At the GGA-PBEsol level, La-substituted wurtzite AlN (16.7% cation-site substitution) (ε = +2% (biaxial), (0001) film, Al40La8N48 SQS supercell, collective wurtzite-to-wurtzite inversion via the layered-hexagonal geometry) (remark: not checked against measurements) shows an activation barrier for ferroelectric switching of 315.6 meV per formula unit, an energy difference between the reversed and initial states at fixed dopant positions of 9.3 meV per formula unit and a spontaneous polarization Ps (half the switched charge along c) of 112.1 μC cm⁻².

At the r²SCAN level, polar orthorhombic (Pca21) Hf0.5Zr0.5O2 with Al on 6.25% of the cation sites and Ta on 6.25% of the cation sites (stress-free, one quasi-random Hf14Zr14Al2Ta2O64 cell, uniform polarization reversal through the tetragonal structure) (remark: not checked against measurements; the tetragonal structure is distorted) shows an activation barrier for ferroelectric switching of 37.0 meV per formula unit, an energy difference between the reversed and initial states at fixed dopant positions of 3.7 meV per formula unit and a spontaneous polarization Ps (half the switched charge along c) of 45.6 μC cm⁻².

According to LDA, Pca2₁ ZrO2 with 3.12% Sr on cation sites, compensated by vacancies on 1.56% of O sites (ε = +1% (biaxial), (111) film, Zr31SrO63 SQS supercell, uniform P reversal, oxygen moving across the cation planes via a Pbcm structure) (remark: not checked against measurements) has an activation barrier for ferroelectric switching of 137.3 meV per formula unit, an energy difference between the reversed and initial states at fixed dopant positions of 0.0 meV per formula unit and a spontaneous polarization Ps (half the switched charge along c) of 66.0 μC cm⁻².

According to HSE06 on r2SCAN+rVV10 geometries, La-substituted wurtzite Al0.83Sc0.17N (8.33% cation-site substitution) (zero stress, one Al36Sc8La4N48 SQS supercell, coherent switching path through the planar layered-hexagonal structure) (remark: not checked against measurements) has an activation barrier for ferroelectric switching of 205.4 meV per formula unit.

At the r²SCAN level, orthorhombic Pca2₁ HfO2 ((001) film, biaxial strain ε = -3%, uniform switching, oxygen passing through the cation planes via the Pbcm structure) (remark: not checked against measurements) shows an activation barrier for ferroelectric switching of 162.3 meV per formula unit and a spontaneous polarization Ps (half the switched charge along c) of 67.0 μC cm⁻².

At the r2SCAN+rVV10 level, polar orthorhombic (Pca21) Hf0.5Zr0.5O2 with Mg on 3.12% of the cation sites and compensating vacancies on 1.56% of the O sites ((111) film at -2% biaxial strain, one quasi-random Zr16Hf15MgO63 cell, lowest unconstrained path found for polarization reversal in 32 formula units) (remark: not checked against measurements) shows an activation barrier for ferroelectric switching of 27.2 meV per formula unit.

At the GGA-PBEsol level, In-substituted wurtzite AlN (33.3% cation-site substitution) (zero stress, one Al32In16N48 SQS supercell, coherent switching path through the planar layered-hexagonal structure) (remark: not checked against measurements) shows an activation barrier for ferroelectric switching of 317.4 meV per formula unit, an energy difference between the reversed and initial states at fixed dopant positions of -0.2 meV per formula unit and a spontaneous polarization Ps (half the switched charge along c) of 125.5 μC cm⁻².

At the HSE06 on r2SCAN+rVV10 geometries level, polar orthorhombic (Pca21) HfO2 with Sc on 6.25% of the cation sites and F on 3.12% of the anion sites (stress-free, single Hf30Sc2O62F2 special quasirandom structure, collective polarization reversal through the Pbcm intermediate with oxygen crossing the cation planes) (remark: not checked against measurements) shows an activation barrier for ferroelectric switching of 187.0 meV per formula unit.

According to HSE06 on r2SCAN+rVV10 geometries, Sc-substituted wurtzite GaN (12.5% cation-site substitution) (zero stress, one Ga42Sc6N48 SQS supercell, best unconstrained minimum-energy path found for switching 48 f.u.) (remark: not checked against measurements) has an activation barrier for ferroelectric switching of 96.9 meV per formula unit.

At the GGA-PBEsol level, Mg-substituted wurtzite ZnO (8.33% cation-site substitution) (zero stress, one Zn44Mg4O48 SQS supercell, best unconstrained minimum-energy path found for switching 48 f.u.) (remark: not checked against measurements) shows an activation barrier for ferroelectric switching of 56.4 meV per formula unit.

According to LDA, In-substituted wurtzite AlN (8.33% cation-site substitution) (ε = +1% (biaxial), (0001) film, Al44In4N48 SQS supercell, collective wurtzite-to-wurtzite inversion via the layered-hexagonal geometry) (remark: not checked against measurements) has an activation barrier for ferroelectric switching of 371.9 meV per formula unit, an energy difference between the reversed and initial states at fixed dopant positions of 0.0 meV per formula unit and a spontaneous polarization Ps (half the switched charge along c) of 129.0 μC cm⁻².

At the HSE06 on r2SCAN+rVV10 geometries level, Mg-substituted wurtzite ZnO (16.7% cation-site substitution) (zero stress, one Zn40Mg8O48 SQS supercell, best unconstrained minimum-energy path found for switching 48 f.u.) (remark: not checked against measurements) shows an activation barrier for ferroelectric switching of 51.7 meV per formula unit.

According to r²SCAN, wz-GaN:Mg,Si with 4.17% Mg and 4.17% Si as percentages of all cation sites (zero stress, one Ga44Mg2Si2N48 SQS supercell, coherent switching path through the planar layered-hexagonal structure) (remark: not checked against measurements) has an activation barrier for ferroelectric switching of 481.7 meV per formula unit, an energy difference between the reversed and initial states at fixed dopant positions of 0.5 meV per formula unit and a spontaneous polarization Ps (half the switched charge along c) of 133.9 μC cm⁻².

According to HSE06 on r2SCAN+rVV10 geometries, Pca2₁ ZrO2 with 6.25% Lu on cation sites, compensated by vacancies on 1.56% of O sites (mechanically free, single SQS configuration Zr30Lu2O63, uniform polarization flip, spacer layers turn polar and polar layers turn into spacers) (remark: not checked against measurements) has an activation barrier for ferroelectric switching of 33.5 meV per formula unit.

At the LDA level, yttrium- and silicon-doped Pca2_1 ZrO2 with the two dopants on 12.5% and 6.25% of the cation sites respectively and 3.12% of the O sites vacant for charge compensation (stress-free, single Zr26Y4Si2O62 special quasirandom structure, collective polarization reversal through the Pbcm intermediate with oxygen crossing the cation planes) (remark: not checked against measurements) shows an activation barrier for ferroelectric switching of 168.1 meV per formula unit, an energy difference between the reversed and initial states at fixed dopant positions of 22.0 meV per formula unit and a spontaneous polarization Ps (half the switched charge along c) of 77.9 μC cm⁻².

According to HSE06 on r2SCAN+rVV10 geometries, Gd-substituted wurtzite AlN (33.3% cation-site substitution) (zero stress, one Al32Gd16N48 SQS supercell, best unconstrained minimum-energy path found for switching 48 f.u.) (remark: not checked against measurements) has an activation barrier for ferroelectric switching of 18.3 meV per formula unit.

At the r²SCAN level, Ti-substituted wurtzite Al0.67Sc0.33N (cation-site fraction 12.5%) with compensating cation vacancies (cation-site fraction 4.17%) (zero stress, one Al24Sc16Ti6N48 SQS supercell, coherent switching path through the planar layered-hexagonal structure) (remark: not checked against measurements) shows an activation barrier for ferroelectric switching of 23.8 meV per formula unit, an energy difference between the reversed and initial states at fixed dopant positions of 3.3 meV per formula unit and a spontaneous polarization Ps (half the switched charge along c) of 82.0 μC cm⁻².

According to r2SCAN+rVV10, lanthanum- and gadolinium-doped Pca2_1 HfO2 with the two dopants on 3.12% and 3.12% of the cation sites respectively and 1.56% of the O sites vacant for charge compensation (mechanically free, single SQS configuration Hf30LaGdO63, uniform polarization flip, spacer layers turn polar and polar layers turn into spacers) (remark: not checked against measurements; another path to the same state is lower) has an activation barrier for ferroelectric switching of 92.5 meV per formula unit.

At the r²SCAN level, Pca2₁ Hf0.5Zr0.5O2 with 12.5% B on cation sites, compensated by vacancies on 3.12% of O sites (stress-free, single Hf14Zr14B4O62 special quasirandom structure, collective polarization reversal through the Pbcm intermediate with oxygen crossing the cation planes) (remark: not checked against measurements) shows an activation barrier for ferroelectric switching of 228.7 meV per formula unit, an energy difference between the reversed and initial states at fixed dopant positions of -6.8 meV per formula unit and a spontaneous polarization Ps (half the switched charge along c) of 79.8 μC cm⁻².

According to r2SCAN+rVV10, wurtzite AlN with In on 33.3% of the cation sites ((0001) film at -1% biaxial strain, one quasi-random Al32In16N48 cell, lowest unconstrained path found for polarization reversal in 48 formula units) (remark: not checked against measurements) has an activation barrier for ferroelectric switching of 97.5 meV per formula unit.

According to GGA-PBEsol, wz-ZnO:Li,In with 4.17% Li and 4.17% In as percentages of all cation sites (zero stress, one Zn44Li2In2O48 SQS supercell, coherent switching path through the planar layered-hexagonal structure) (remark: not checked against measurements) has an activation barrier for ferroelectric switching of 102.4 meV per formula unit, an energy difference between the reversed and initial states at fixed dopant positions of 0.6 meV per formula unit and a spontaneous polarization Ps (half the switched charge along c) of 84.3 μC cm⁻².

At the r2SCAN+rVV10 level, gadolinium- and scandium-doped Pca2_1 ZrO2 with the two dopants on 3.12% and 3.12% of the cation sites respectively and 1.56% of the O sites vacant for charge compensation (zero stress, one Zr30GdScO63 SQS supercell, best unconstrained minimum-energy path found for switching 32 f.u.) (remark: not checked against measurements) shows an activation barrier for ferroelectric switching of 27.6 meV per formula unit.

At the GGA-PBEsol level, Lu-substituted wurtzite AlN (16.7% cation-site substitution) ((0001) film, in-plane biaxial strain +2%, a single quasi-random Al40Lu8N48 configuration, best (lowest) unconstrained path found for reversing P in 48 f.u.) (remark: not checked against measurements) shows an activation barrier for ferroelectric switching of 64.4 meV per formula unit.

At the LDA level, columnar-ordered B-substituted wurtzite AlN (B on 16.7% of cation sites, filled columns parallel to the c axis) (no applied stress, Al40B8N48 supercell, polarity inversion in 48 f.u. via the lowest-energy unconstrained route found) (remark: not checked against measurements) shows an activation barrier for ferroelectric switching of 91.2 meV per formula unit.

According to r2SCAN+rVV10, Cd-substituted wurtzite ZnO (8.33% cation-site substitution) (zero stress, one Zn44Cd4O48 SQS supercell, coherent switching path through the planar layered-hexagonal structure) (remark: not checked against measurements) has an activation barrier for ferroelectric switching of 103.7 meV per formula unit, an energy difference between the reversed and initial states at fixed dopant positions of 0.0 meV per formula unit and a spontaneous polarization Ps (half the switched charge along c) of 83.3 μC cm⁻².

According to r2SCAN+rVV10, wz-GaN:Mg,Ti with 12.5% Mg and 12.5% Ti as percentages of all cation sites (zero stress, one Ga36Mg6Ti6N48 SQS supercell, coherent switching path through the planar layered-hexagonal structure) (remark: not checked against measurements) has an activation barrier for ferroelectric switching of 292.2 meV per formula unit, an energy difference between the reversed and initial states at fixed dopant positions of -0.4 meV per formula unit and a spontaneous polarization Ps (half the switched charge along c) of 129.0 μC cm⁻².

At the GGA-PBEsol level, polar orthorhombic (Pca21) Hf0.5Zr0.5O2 with Lu on 3.12% of the cation sites and Ta on 3.12% of the cation sites (stress-free, one quasi-random Hf15Zr15LuTaO64 cell, lowest unconstrained path found for polarization reversal in 32 formula units) (remark: not checked against measurements) shows an activation barrier for ferroelectric switching of 51.9 meV per formula unit.

According to GGA-PBEsol, Ge-alloyed polar Pca2₁ ZrO2 with Ge on 9.38% of cation sites (stress-free, single Zr29Ge3O64 special quasirandom structure, collective polarization reversal through the Pbcm intermediate with oxygen crossing the cation planes) (remark: not checked against measurements; the polar phase is strongly distorted) has an activation barrier for ferroelectric switching of 158.2 meV per formula unit, an energy difference between the reversed and initial states at fixed dopant positions of -0.6 meV per formula unit and a spontaneous polarization Ps (half the switched charge along c) of 81.7 μC cm⁻².

According to r²SCAN, Sc-substituted wurtzite GaN (50% cation-site substitution) (ε = 0% (biaxial), (0001) film, Ga24Sc24N48 SQS supercell, collective wurtzite-to-wurtzite inversion via the layered-hexagonal geometry) (remark: not checked against measurements) has an activation barrier for ferroelectric switching of 188.7 meV per formula unit and an energy difference between the reversed and initial states at fixed dopant positions of 1.7 meV per formula unit.

According to HSE06 on r2SCAN+rVV10 geometries, wurtzite Al0.75Sc0.25N with Ga on 16.7% of the cation sites ((0001) film at +3% biaxial strain, one quasi-random Al28Sc12Ga8N48 cell, lowest unconstrained path found for polarization reversal in 48 formula units) (remark: not checked against measurements) has an activation barrier for ferroelectric switching of 58.1 meV per formula unit.

According to LDA, polar orthorhombic (Pca21) Hf0.5Zr0.5O2 with Ti on 6.25% of the cation sites ((001) film at +2% biaxial strain, one quasi-random Hf15Zr15Ti2O64 cell, lowest unconstrained path found for polarization reversal in 32 formula units) (remark: not checked against measurements; the path passes a structure below both polar states; its saddle is one of uniform reversal) has an activation barrier for ferroelectric switching of 10.8 meV per formula unit.

According to LDA, Er-substituted wurtzite GaN (8.33% cation-site substitution) (zero stress, one Ga44Er4N48 SQS supercell, best unconstrained minimum-energy path found for switching 48 f.u.) (remark: not checked against measurements) has an activation barrier for ferroelectric switching of 105.0 meV per formula unit.